Q: What does HSE06 give for a pair made of indium-site hafnium and indium-site magnesium (Hf<sub>In</sub>–Mg<sub>In</sub>) in c-In<sub>2</sub>O<sub>3</sub> (charge +1, spin 1/2, on the In site with 6 O at a mean 2.18 Å and the In site with 6 O at a mean 2.19 Å, about C1 symmetry, nucleus: In with 6 O at 2.13 to 2.19 Å, 2.19 Å from the atom with the most spin)?
A: The ¹¹⁵In nuclear quadrupole coupling constant is -92.8 MHz, the asymmetry parameter η is 0.22, the Voronoi atomic spin population ρ is -0.010 electrons, the spin-up minus spin-down s occupation in the atom's PAW sphere is -0.006 electrons, the PAW-sphere p spin population of the atom is -0.007 electrons and the N<sub>d</sub>↑ − N<sub>d</sub>↓ in the atom's PAW sphere is 0.001 electrons.

Q: What does r²SCAN on HSE06 geometries give for a pair made of tin-site indium and tin-site antimony (In<sub>Sn</sub>–Sb<sub>Sn</sub>) in rutile SnO<sub>2</sub> (charge +1, spin 1/2, about Cs symmetry, nucleus: In with 6 O at 2.10 to 2.28 Å, part of the defect, 2.28 Å from the atom with the most spin)?
A: The ¹¹⁵In nuclear quadrupole coupling constant is 191 MHz and the Voronoi atomic spin population ρ is -0.005 electrons.

Q: What does PBEsol on HSE06 geometries give for W on In's site next to a vacancy of In in InGaZnO4 (P2/m) (Ga and Zn ordered in rows, charge -1, spin 1/2, on the In site with 6 O at a mean 2.19 Å and the In site with 6 O at a mean 2.19 Å, about C1 symmetry, nucleus: In with 6 O at 2.15 to 2.25 Å, 3.35 Å from the atom with the most spin) (remark: sensitive to the k-mesh)?
A: The ¹¹⁵In nuclear quadrupole coupling constant is 146 MHz and the Voronoi atomic spin population ρ is 0.026 electrons.

Q: What does r²SCAN on HSE06 geometries give for a pair made of gallium-site beryllium and gallium-site indium (Be<sub>Ga</sub>–In<sub>Ga</sub>) in wurtzite GaN (P6<sub>3</sub>mc, hexagonal) (charge 0, spin 1/2, about C1 symmetry, nucleus: In with 4 N at 2.10 to 2.12 Å, part of the defect, 3.82 Å from the atom with the most spin) (remark: the sign means little, as η is near 1)?
A: The ¹¹⁵In nuclear quadrupole coupling constant is -60.3 MHz.